Calculated properties

formula	space group	system	functional	remark	effective mass of electrons [m₀]	measured
WSn2SiO8	R3m	at 1 GPa	WC	-	0.57	-
AlGa2ScN4	Pm	+1% uniaxial strain along [010]	PBE	-	0.27	-
KNaSbNbO6	F-43m	+1.5% biaxial strain in the (110) plane	PBE	doubtful	0.34	-
Al2PAs	F-43m	-	RPBE	-	0.33	-
HfZrPb2O6	Pmm2	-1.6% uniaxial strain along [001]	PBE	-	0.33	-
rutile TiO2	P42/mnm	-1.6% uniaxial strain along [001]	PBE+U	doubtful	0.88	unstrained TiO2 (anatase, I41/amd): electron mass 1 m_e (smallest effective mass, slightly oxygen-deficient)
anti-Ruddlesden–Popper Ba4As2O	I4/mmm	+2.4% biaxial strain in the (100) plane, other dimensions held	PBEsol+D3	-	0.22	-
TiZrO4	Cm	+1.6% uniaxial strain along [010], other dimensions held	PBEsol	doubtful	5.47	-
Mn4CaBa3O12	P-3m1	-	PBE	not the ground state	0.68	-
Ge2SiN4	Cc	-	optB86b-vdW	-	0.30	-
Al4B4N7As	Pmm2	-	r2SCAN+D3(BJ)	doubtful	1.57	-
SnZrPb2Se6	Cm	-	rSCAN	-	0.62	-
AlScY2O6	I4/m	at 4 GPa	PBE	-	0.78	-
SnGeSiO6	P2	-	PBE	-	0.48	-
SnHfPb2O6	Pmm2	-	PBE	-	0.43	-
InSc3YN5	Cm	-1.5% biaxial strain in the (010) plane	PBEsol	-	0.40	-
P2Se5	Fdd2	+2.4% biaxial strain in the (100) plane	PBE+rVV10L	-	0.55	-
TiOF2	P4/mmm	-	PBEsol	doubtful	1.27	-
HfTiO4	P-4m2	on the lattice of HfSnO4	PBEsol	doubtful	1.10	-
Cd2Zn3MgO6	Cm	-2% biaxial strain in the (100) plane	PBE	-	0.13	-
chalcopyrite MgSiN2	-	-	PBEsol	-	0.42	-
ZnSnO3	R32	-	vdW-DF-cx	-	0.18	-
β-SiC	-	+1.5% biaxial strain in the (111) plane	PBEsol	-	0.29	unstrained SiC (zincblende, F-43m): electron mass 0.31 m_e
Na2CO3	P6_3/mmc	-	mBJ	-	2.57	-